First-principles data

1. lanthanum titanium vanadium nitride (LaTi3VN5) (#59): DFT (PBEsol) net magnetic moment μ 0.00 Bohr magnetons per atom
2. Ti2PS2 (#166): r2SCAN meta-GGA net magnetic moment μ 0.00 Bohr magnetons per atom
3. silver palladium oxide (AgPdO2) (#47): r2SCAN meta-GGA net magnetic moment μ 0.00 Bohr magnetons per atom
4. Zr2Hf2N5H (#5), (1 0 -1)-oriented surface: DFT (PBEsol) γ_surf 1.77 J m⁻²